DFT results

PBEsol on HSE06 geometries predicts that a Ga(Si) center in 4H-silicon carbide (P6₃mc, No. 186) (4H polytype, charge 0, spin 1/2, on the hexagonal site of Si, about C1 symmetry, nucleus: C with 4 Si at 1.89 to 1.90 Å, 6.05 Å from the atom with the most spin) has a ¹³C isotropic hyperfine parameter a_iso of 3.11 MHz, a dipolar part of the ¹³C hyperfine interaction, (A∥ − A_iso)/2 of 5.10 MHz and a ∫(ρ↑ − ρ↓) dV over the atom's Voronoi cell of 0.046 electrons.